{"formula": "cubic Li8 O1 Se3", "sg": "Pm-3m", "xc": "DFT-r2SCAN", "remark": "doubtful: it includes the strain energy of another functional's geometry", "energy relative to the composition-weighted average of Li2O and Li2Se in their Fm-3m forms [meV/atom]": 120.6}